DFT results

According to r2SCAN, an O atom (bonded to 1 Ga and 2 Zn; 3.35 Å from the defect) at interstitial H (charge -1; as a hydroxyl; nearest metals Ga at 2.5 Å, Zn at 2.5 Å, In at 2.6 Å, In at 2.6 Å and Zn at 3.3 Å) in amorphous InGaZnO4 quenched at 3 K/ps (remark: such values missed their lab check; a learned potential made the glass; it may ionize in a larger cell; metals trap two of the electrons, and in HSE06 such forms are almost never as stable as charge +1) has a quadrupole coupling C_Q of ¹⁷O of 3.11 MHz and a field-gradient asymmetry η of 0.19.